First-principles data

Compound; Space group; Functional; Result
Nb₄SiC₃ MAX phase; -; r²SCAN; "reflectance at a wavelength of 450 nm 55 %; reflectance at a wavelength of 550 nm 55 %; reflectance at a wavelength of 633 nm 57 %; reflectance at a wavelength of 650 nm 57 %"
Y₂RuAu; P4/mmm, tetragonal; r²SCAN; "ω_p 5.24 eV; r.m.s. Fermi speed 6.40 ×10⁵ m/s; product of resistivity and mean free path 12.4 ×10⁻¹⁶ Ω m²; lowest plasma frequency ω_p 4.63 eV; maximum plasma frequency 6.27 eV; ρλ along the most favorable axis 9.26 ×10⁻¹⁶ Ω m²"
Zr₄Re₂N; Fd-3m, cubic; r²SCAN; incompressibility 194 GPa
Ba₅Sc₆O₁₄; Cmc2₁, orthorhombic; r²SCAN; formation energy from the elements -3.36 eV/atom
Li₄IrO₅; I4/m, tetragonal; r²SCAN; "Ir–O nearest-neighbor distance 1.92 Å; Li–O nearest-neighbor distance 1.99 Å"
BaCuGaF6; C2; r²SCAN; "n(Ga 4p) per atom summed over filled states 0.6; band center ε_4p − E_VBM of occupied Ga states -7.30 eV; n(F 2p) per atom summed over filled states 5.6; band center ε_2p − E_VBM of occupied F states -5.96 eV"
Sc₂MgPd₄Al; R-3m, rhombohedral; r²SCAN; "average QTAIM charge of Sc 1.64 e; average QTAIM charge of Mg 1.56 e; average QTAIM charge of Pd -1.53 e; average QTAIM charge of Al 1.29 e"
Li₆HfTi₂N₆; P-3, trigonal; r²SCAN; energy separation ΔE to the next valence band 0.00 eV